Computed values

[transition-state theory on rev-vdW-DF2//r2SCAN+rVV10] hydroxylated (0001) surface of α-quartz SiO₂ with 9.7 geminal Si-OH groups per nm², etch step (*O)2SiF2 + HF(g) + MeOH(g) → (*O)SiF3 + *OH + CH3OH(g) (HF breaking the Si-O back bond, with MeOH as the proton's relay), lateral cell size: 1.44 nm² (remark: r2SCAN+rVV10 missed its lab check on barriers; a higher saddle may lie on the way; a lower path may exist): log10 k (k in s⁻¹, reaction from the adsorbed state, 25 °C) = -17.3, log10 k (k in s⁻¹, reaction from the adsorbed state, 250 °C) = -5.1, log10 k (k in s⁻¹, reaction from the adsorbed state, 600 °C) = 1.5